Simulation summary

compound & symmetry & method & result \\
\hline
AgFe$_{2}$S$_{3}$ & P2$_{1}$/c, no. 14 & r²SCAN & elastic modulus c$_{44}$ 14.7 GPa; elastic modulus c$_{55}$ 19.1 GPa; elastic modulus c$_{66}$ 13.0 GPa; elastic modulus c$_{15}$ -1.5 GPa; elastic modulus c$_{25}$ -0.2 GPa; elastic modulus c$_{35}$ 0.9 GPa \\
Sr4Fe3O10 & I4/mmm & r2SCAN+U & elastic modulus c$_{11}$ 251 GPa; elastic modulus c$_{12}$ 91.9 GPa; elastic modulus c$_{13}$ 92.1 GPa; elastic modulus c$_{33}$ 253 GPa; elastic modulus c$_{44}$ 84.3 GPa; elastic modulus c$_{66}$ 99.5 GPa \\
Sc4As2PSe & P2/m & r²SCAN & elastic modulus c$_{46}$ 16.9 GPa \\
FeV$_{3}$O$_{8}$ & Cm, no. 8 & r2SCAN+U & elastic modulus c$_{44}$ 49.8 GPa; elastic modulus c$_{55}$ 55.6 GPa; elastic modulus c$_{66}$ 55.4 GPa; elastic modulus c$_{15}$ 2.7 GPa; elastic modulus c$_{25}$ -2.8 GPa; elastic modulus c$_{35}$ 15.3 GPa \\
NiTeSe & P3m1, no. 156 & r2SCAN+rVV10 & elastic modulus c$_{11}$ 158 GPa; elastic modulus c$_{12}$ 53.9 GPa; elastic modulus c$_{13}$ 33.4 GPa; elastic modulus c$_{33}$ 60.1 GPa; elastic modulus c$_{44}$ 15.6 GPa; elastic modulus c$_{14}$ -10.5 GPa \\
Na2Cd(PO4)F & Pnma & r²SCAN & elastic modulus c$_{11}$ 98.0 GPa; elastic modulus c$_{12}$ 48.4 GPa; elastic modulus c$_{13}$ 48.3 GPa; elastic modulus c$_{22}$ 157 GPa; elastic modulus c$_{23}$ 60.9 GPa; elastic modulus c$_{33}$ 137 GPa \\
Ta$_{5}$Ru$_{3}$ & Cmmm, no. 65 & r²SCAN & elastic modulus c$_{11}$ 392 GPa; elastic modulus c$_{12}$ 176 GPa; elastic modulus c$_{13}$ 181 GPa; elastic modulus c$_{22}$ 393 GPa; elastic modulus c$_{23}$ 208 GPa; elastic modulus c$_{33}$ 390 GPa \\
LiSAF (LiSrAlF$_{6}$) & P2$_{1}$/c, no. 14 & r²SCAN & elastic modulus c$_{11}$ 106 GPa; elastic modulus c$_{12}$ 43.3 GPa; elastic modulus c$_{13}$ 58.3 GPa; elastic modulus c$_{22}$ 46.8 GPa; elastic modulus c$_{23}$ 23.7 GPa; elastic modulus c$_{33}$ 83.2 GPa \\
SrLaAgSe$_{3}$ & P2$_{1}$/m, no. 11 & r2SCAN+rVV10 & elastic modulus c$_{11}$ 54.3 GPa; elastic modulus c$_{12}$ 30.7 GPa; elastic modulus c$_{13}$ 25.6 GPa; elastic modulus c$_{22}$ 102 GPa; elastic modulus c$_{23}$ 31.7 GPa; elastic modulus c$_{33}$ 63.5 GPa \\
Nb$_{6}$WIn & Pm-3, no. 200 & r²SCAN & elastic modulus c$_{11}$ 318 GPa; elastic modulus c$_{12}$ 120 GPa; elastic modulus c$_{44}$ 61.9 GPa \\
NHS$_{2}$O$_{4}$F$_{2}$ & P2$_{1}$, no. 4 & r2SCAN+rVV10 & elastic modulus c$_{11}$ 42.6 GPa; elastic modulus c$_{12}$ 10.5 GPa; elastic modulus c$_{13}$ 10.6 GPa; elastic modulus c$_{22}$ 18.4 GPa; elastic modulus c$_{23}$ 10.8 GPa; elastic modulus c$_{33}$ 18.3 GPa \\
Fe6NiGe & C2/m & r²SCAN & elastic modulus c$_{44}$ 55.7 GPa; elastic modulus c$_{55}$ 43.3 GPa; elastic modulus c$_{66}$ 82.4 GPa; elastic modulus c$_{15}$ 49.1 GPa; elastic modulus c$_{25}$ -41.0 GPa; elastic modulus c$_{35}$ -11.8 GPa \\
HoPtSb & F-43m, no. 216 & r²SCAN & elastic modulus c$_{11}$ 182 GPa; elastic modulus c$_{12}$ 76.4 GPa; elastic modulus c$_{44}$ 56.6 GPa \\
La2MgCu4Ga3 & P-4m2 & r²SCAN & elastic modulus c$_{11}$ 140 GPa; elastic modulus c$_{12}$ 37.4 GPa; elastic modulus c$_{13}$ 69.3 GPa; elastic modulus c$_{33}$ 98.4 GPa; elastic modulus c$_{44}$ 27.8 GPa; elastic modulus c$_{66}$ 21.5 GPa \\
RhPd$_{2}$Pt$_{6}$ & C2/m, no. 12 & r²SCAN & elastic modulus c$_{46}$ 23.3 GPa \\
C$_{12}$H$_{8}$CdN$_{2}$O$_{5}$ & P-1, no. 2 & r2SCAN+rVV10 & elastic modulus c$_{44}$ 16.2 GPa; elastic modulus c$_{55}$ 3.7 GPa; elastic modulus c$_{66}$ 6.7 GPa; elastic modulus c$_{14}$ -1.2 GPa; elastic modulus c$_{15}$ 1.7 GPa; elastic modulus c$_{16}$ 0.4 GPa \\
Ca3LaAu4 & Im-3m & r²SCAN & elastic modulus c$_{11}$ 91.7 GPa; elastic modulus c$_{12}$ 46.5 GPa; elastic modulus c$_{44}$ 23.1 GPa \\
CuC$_{2}$O$_{2}$N$_{2}$H$_{10}$Cl$_{2}$ & P-1, no. 2 & r2SCAN+rVV10 & elastic modulus c$_{44}$ 22.7 GPa; elastic modulus c$_{55}$ 10.2 GPa; elastic modulus c$_{66}$ 11.3 GPa; elastic modulus c$_{14}$ 1.4 GPa; elastic modulus c$_{15}$ 2.5 GPa; elastic modulus c$_{16}$ -0.7 GPa \\
MgPd2Al9 & I41/amd & r²SCAN & elastic modulus c$_{11}$ 130 GPa; elastic modulus c$_{12}$ 72.8 GPa; elastic modulus c$_{13}$ 78.1 GPa; elastic modulus c$_{33}$ 162 GPa; elastic modulus c$_{44}$ 34.9 GPa; elastic modulus c$_{66}$ 38.8 GPa \\
Ti$_{3}$Ni$_{2}$Si$_{4}$ & C2/m, no. 12 & r²SCAN & elastic modulus c$_{11}$ 231 GPa; elastic modulus c$_{12}$ 150 GPa; elastic modulus c$_{13}$ 109 GPa; elastic modulus c$_{22}$ 301 GPa; elastic modulus c$_{23}$ 109 GPa; elastic modulus c$_{33}$ 274 GPa \\
V$_{3}$GaC$_{2}$ & P6$_{3}$/mmc, no. 194 & r²SCAN & elastic modulus c$_{11}$ 417 GPa; elastic modulus c$_{12}$ 97.8 GPa; elastic modulus c$_{13}$ 134 GPa; elastic modulus c$_{33}$ 374 GPa; elastic modulus c$_{44}$ 161 GPa \\
TaW3 & Cmcm & r²SCAN & elastic modulus c$_{44}$ 149 GPa; elastic modulus c$_{55}$ 117 GPa; elastic modulus c$_{66}$ 117 GPa \\
Sr$_{4}$O(SeO$_{3}$)Se$_{2}$ & Pm, no. 6 & r²SCAN & elastic modulus c$_{44}$ 29.7 GPa; elastic modulus c$_{55}$ 20.1 GPa; elastic modulus c$_{66}$ 15.9 GPa; elastic modulus c$_{15}$ -2.2 GPa; elastic modulus c$_{25}$ 1.3 GPa; elastic modulus c$_{35}$ -4.6 GPa \\
CoAl3 & Cmcm & r²SCAN & elastic modulus c$_{11}$ 160 GPa; elastic modulus c$_{12}$ 90.0 GPa; elastic modulus c$_{13}$ 76.8 GPa; elastic modulus c$_{22}$ 285 GPa; elastic modulus c$_{23}$ 80.7 GPa; elastic modulus c$_{33}$ 234 GPa \\
FeGeSi$_{30}$ & P1, no. 1 & r²SCAN & elastic modulus c$_{45}$ 4.2 GPa; elastic modulus c$_{46}$ 5.2 GPa; elastic modulus c$_{56}$ -4.7 GPa \\
BaLaAu$_{2}$Sn$_{2}$ & P-3m1, no. 164 & r²SCAN & elastic modulus c$_{11}$ 121 GPa; elastic modulus c$_{12}$ 44.5 GPa; elastic modulus c$_{13}$ 40.8 GPa; elastic modulus c$_{33}$ 53.7 GPa; elastic modulus c$_{44}$ 24.9 GPa; elastic modulus c$_{14}$ 4.8 GPa \\
TiTeSe & P2/m, no. 10 & r2SCAN+rVV10 & elastic modulus c$_{44}$ 14.8 GPa; elastic modulus c$_{55}$ 11.0 GPa; elastic modulus c$_{66}$ 38.5 GPa; elastic modulus c$_{15}$ -3.9 GPa; elastic modulus c$_{25}$ 3.8 GPa; elastic modulus c$_{35}$ 2.5 GPa \\
MgCu$_{3}$Zn$_{2}$ & P6$_{3}$/mmc, no. 194 & r²SCAN & elastic modulus c$_{11}$ 189 GPa; elastic modulus c$_{12}$ 98.2 GPa; elastic modulus c$_{13}$ 58.5 GPa; elastic modulus c$_{33}$ 132 GPa; elastic modulus c$_{44}$ 45.3 GPa \\
VAsP & C2/m, no. 12 & r²SCAN & elastic modulus c$_{44}$ 143 GPa; elastic modulus c$_{55}$ 119 GPa; elastic modulus c$_{66}$ 117 GPa; elastic modulus c$_{15}$ 2.3 GPa; elastic modulus c$_{25}$ 26.9 GPa; elastic modulus c$_{35}$ -20.2 GPa \\
CaZnGe$_{2}$N$_{4}$ & I-4, no. 82 & r²SCAN & elastic modulus c$_{11}$ 269 GPa; elastic modulus c$_{12}$ 101 GPa; elastic modulus c$_{13}$ 131 GPa; elastic modulus c$_{33}$ 131 GPa; elastic modulus c$_{44}$ 109 GPa; elastic modulus c$_{66}$ 58.3 GPa \\
C10H5FO3 & P-1 & r2SCAN+rVV10 & elastic modulus c$_{24}$ 1.3 GPa; elastic modulus c$_{25}$ -4.3 GPa; elastic modulus c$_{26}$ -3.6 GPa; elastic modulus c$_{34}$ 9.5 GPa; elastic modulus c$_{35}$ 8.4 GPa; elastic modulus c$_{36}$ -2.6 GPa \\
Sc2MgGaN & P4/mmm & r²SCAN & elastic modulus c$_{11}$ 245 GPa; elastic modulus c$_{12}$ 49.3 GPa; elastic modulus c$_{13}$ 52.3 GPa; elastic modulus c$_{33}$ 190 GPa; elastic modulus c$_{44}$ 96.3 GPa; elastic modulus c$_{66}$ 94.7 GPa \\